Calculated properties

- tetragonal NiPdGe [P4/nmm], S at infinite dilution: r2SCAN (remark: it replaces Ge; with a chemical potential of -1.06 eV for the replaced atom) solution energy E_sol (elemental solute reference) -0.12 eV
- perovskite SrVO₃: r2SCAN formation energy from the elements -3.0 eV per atom
- orthorhombic Sc₂Pt₃Si₂ [Pbam], (100)-oriented surface, terminated by Pt over Sc: r2SCAN isotropic part of the surface stress tensor (positive for tension) 0.9 N/m
- trigonal Cr₂Te₃ [P-31c], (10-11)-oriented surface, terminated by a half-occupied layer of Cr over Te: r2SCAN specific surface energy 0.7 J/m2
- TmAgSe2 [P212121], N on Se's site, site 4a at 0.23 0.98 0.53: r2SCAN with HSE06 band edges (remark: 4f levels left out) acceptor ionization energy (0/1-) 0.03 eV, (0/1-) CTL below the CBM 2.02 eV
- rhombohedral CoGeTe₃ [R-3], (0001)-oriented surface, terminated by 3 Te over Ge, from the bulk band edges: r2SCAN+rVV10 electron affinity (EA) 4.6 eV
- cubic Cs₂RbLuCl₆ [Fm-3m]: r2SCAN+rVV10 E above hull 33 meV per atom, atomisation energy per atom 3.98 eV per atom, crystal density 3.49 g/cm³
- Zn₀.₇₆₇Pd₀.₂₃₃Cu [Pm-3m], disordered solid solution: r2SCAN (remark: The cell didn't keep the structure that is given, since its atoms lie 0.36 Å (rms) from their sites and it was strained by 11%, so its values are those of a distorted form) V/N 13 Å³ per atom
- rhombohedral BaGa₂O(BO₃)₂ [R32], (10-14)-oriented surface, terminated by O over Ga, O and O, from the bulk band edges: HSE06 electron affinity (EA) 1.5 eV
- alpha-HfMo₂O₈, O vacancy (V_O), site 12i at 0.16 0.5 0.13, in the growth that favours it most: r2SCAN+rVV10 with HSE06 band edges (remark: further charges may be stable) defect formation energy E^f for a mid-gap Fermi level 0.54 eV
- Cu₂MnAl Heusler alloy, (110)-oriented surface, terminated by Cu₂MnAl over Cu₂MnAl: r2SCAN isotropic part of the surface stress tensor (positive for tension) 1.8 N/m
- fluorite CaF₂, calcium divacancy (V_Ca–V_Ca): HSE06 (remark: v_Ca–v_Ca(-4) may not be converged) M_tot (q = -4) 0 μ_B
- tetragonal Sr₅AgGa₂ [I4/mcm], (001)-oriented surface, terminated by 2 Sr over SrGa₂: r2SCAN workfunction 2.7 eV
- tetragonal Ag₂AlBS₄ [I-4], Ag vacancy (V_Ag), site 2c at 0 0.5 0.25, in the growth that favours it most: r2SCAN with HSE06 band edges defect formation energy E^f for a mid-gap Fermi level -0.18 eV
- Heusler Pd₂ZrAl, (111)-oriented surface, terminated by Pd over Al and, on the other side, terminated by Zr over Pd: r2SCAN surface energy averaged over both terminations 1.79 J/m2, average tensile surface stress (τ11 + τ22)/2 3.3 N/m
- polar orthorhombic HfO₂, Fᵢ diffusion, q = -1: HSE06 (remark: this method missed its lab check) Em along [1 0 0] 0.84 eV
- BaSr3Ti4O12 [I4mm], O vacancy, site 8c at 0.25 0.25 0.51, in the growth that favours it most: r2SCAN with HSE06 band edges (remark: further charges may be stable; By its imaginary polar vibration the perfect crystal would distort at 0 K, and these numbers are for the undistorted form) formation energy (charge +2, Fermi level at VBM) -6.21 eV
- cubic Cr₃Ga [Pm-3n], (111)-oriented surface, terminated by a half-occupied layer of Cr over Ga: r2SCAN outward displacement of the outermost Cr atoms relative to the slab centre -0.14 Å
- TbPO4 [I41/amd], interstitial Tb, in the growth that favours it most: r2SCAN with HSE06 band edges (remark: further charges may be stable) defect formation energy E^f for a mid-gap Fermi level 6.37 eV
- orthorhombic Cu₂ZnSiS₄, neutral S vacancy (V_S), site 2a at 0 0.68 0.34, S-rich: r2SCAN ΔEf without atomic relaxation 3.91 eV, change in total magnetization 0.0 μ_B
- monoclinic Pd₂PtTe₆ [C2/m]: r2SCAN+rVV10 depth of the monolayer valence band maximum below the vacuum level 4.79 eV, electron affinity EEA of the free-standing monolayer 4.42 eV, vertical distance between the top and bottom atoms of a layer 2.82 Å, interlayer d-spacing of the bulk 5.87 Å, shortest interlayer contact distance d_min 3.68 Å
- M-type HoTaO₄, native O interstitial (Oᵢ), in the growth that favours it most: r2SCAN with HSE06 band edges defect formation energy E^f for a mid-gap Fermi level 2.52 eV
- orthorhombic LaMnN₂ [Pmmn], (100)-oriented surface, terminated by LaMnN₂ over LaMnN₂: r2SCAN isotropic part of the surface stress tensor (positive for tension) 0.7 N/m
- AlSb [F-43m], N on Sb's site: HSE06 acceptor ionization energy (0/1-) 1.37 eV, (0/1-) CTL below the CBM 0.39 eV, (1-/2-) CTL above the VBM 1.70 eV, (1-/2-) CTL below the CBM 0.06 eV